DFT results

interstitial hydrogen near the interface between amorphous Y<sub>2</sub>O<sub>3</sub> and the underlying amorphous SiO<sub>2</sub> (d = 3.8 Å from interface 1 into a-Y<sub>2</sub>O<sub>3</sub>, bonding: 1 O (q = +2), 3 Y (q = -1)) was studied in HISS (remark: one site in one model; a metastable level in HSE06; includes a wider rearrangement of the stack; the H stays a proton, with its electrons on the stack's own atoms; not converged with the cell's size; its depth differs with its charge; the same calculation in HSE06 missed its lab check), where its trap energy E<sub>T</sub> − E<sub>V</sub> for the 0/-1 transition, with respect to the a-Y<sub>2</sub>O<sub>3</sub> valence band equals 2.75 eV.